First-principles data

Cd4Hg3S6Se (P1, triclinic), tellurium atom occupying a sulfur lattice site (site 6 of 6), 1 in 12; r²SCANh; calculated maximum gap around the Fermi energy 1.000 eV; calculated E_LUMO − E_HOMO 1.000 eV
Sr2IrAuIn4 (Amm2, orthorhombic); AM05; electronic density of states near the Fermi level (within about 0.4 eV) 0.478 states/eV per atom